Computed values

With DFT (PBEsol), we obtain for MgNiP (P4/nmm) a density of states N(E) averaged over approximately EF ± 0.2 eV of 0.503 states/eV per atom, a polycrystalline shear modulus in the Voigt-Reuss-Hill approximation of 60.10 GPa, a Young's modulus (Voigt–Reuss–Hill average) of 153.4 GPa, a second-order elastic constant C11 of 191.9 GPa, a second-order elastic constant C12 of 60.61 GPa and a second-order elastic constant C13 of 81.02 GPa.
Calculations on ScPdZnSn (F4̄3m) with DFT (PBEsol) yield a density of states N(E) averaged over approximately EF ± 0.2 eV of 0.441 states/eV per atom, an average Fermi velocity of 6.284 10⁵ m/s, a polycrystalline shear modulus in the Voigt-Reuss-Hill approximation of 19.94 GPa, a Young's modulus (Voigt–Reuss–Hill average) of 56.32 GPa, a second-order elastic constant C11 of 111.8 GPa and a second-order elastic constant C12 of 104.3 GPa.
Calculations on CrCoGe (P6₃/mmc) with r2SCAN meta-GGA yield a density of states N(E) averaged over approximately EF ± 0.2 eV of 0.535 states/eV per atom, a spin polarization around the Fermi energy of 31.41 % and a maximum local spin moment of 2.883 μB.
With r2SCAN+SOC, we obtain for TaW2VP4 (P-6m2) a density of states N(E) averaged over approximately EF ± 0.2 eV of 0.455 states/eV per atom.
Calculations on TiPdAuIn (F4̄3m) with HISS+SOC yield a density of states N(E) averaged over approximately EF ± 0.2 eV of 0.417 states/eV per atom and an average Fermi velocity of 5.775 10⁵ m/s.
Calculations on CaAg₅ (F4̄3m) with HSE06 hybrid DFT yield a density of states N(E) averaged over approximately EF ± 0.2 eV of 0.357 states/eV per atom.
With DFT (PBEsol), we obtain for InGaPSb (P21/m) a density of states N(E) averaged over approximately EF ± 0.2 eV of 0.343 states/eV per atom.
Calculations on Cu₃Sn (Pm3̄m) with PBEsol+SOC yield a density of states N(E) averaged over approximately EF ± 0.2 eV of 0.301 states/eV per atom and an average Fermi velocity of 10.31 10⁵ m/s.
Calculations on Mg₃Pt₂AuGa₃ (P6̄2m) with DFT-LDA (remark: doubtful) yield a density of states N(E) averaged over approximately EF ± 0.2 eV of 0.350 states/eV per atom.
With HSE06 hybrid DFT, we obtain for HfCoGe₂ (P4/nmm) (remark: doubtful: the k-mesh, or the interpolation on it, may be too coarse) a density of states N(E) averaged over approximately EF ± 0.2 eV of 0.292 states/eV per atom.
Calculations on La₂AgCu (P4/mmm) with r2SCAN meta-GGA yield a density of states N(E) averaged over approximately EF ± 0.2 eV of 0.893 states/eV per atom, an average Fermi velocity of 4.211 10⁵ m/s, a ħω_p (directional average) of 4.640 eV, a Drude plasma frequency for light polarized in the basal plane of 4.841 eV, a Drude ħω_p (c-axis component) of 4.209 eV and an orientation-averaged ρλ product of 12.45 10⁻¹⁶ Ω m².
Calculations on Ir₅RhSi₄ (C2/m) (+2.4% equibiaxial strain in (001)) with DFT (PBEsol) yield a density of states N(E) averaged over approximately EF ± 0.2 eV of 0.234 states/eV per atom, an energy relative to the unstrained structure of 24.91 meV/atom and an average in-plane stress (tensile positive) of 11.45 GPa.